- PbCd2SeTe2 (space group Cm), +0.75% uniaxial strain along [010]: PET-OMAD-S (machine-learned potential) energy difference ΔE with respect to the unstrained lattice 0.171 meV per atom, uniaxial tensile stress (negative in compression) 0.213 GPa